First-principles data

gaseous TaCl2(NH2), name: amidodichlorotantalum | ωB97X-D3(BJ) (remark: a ground state's spin is unsure) | r(Ta-Cl) (center to ligand): 2.281 Å | distance between Ta and N: 1.945 Å | Cl–Ta–Cl angle: 128 degrees | θ_Cl-Ta-N: 116 degrees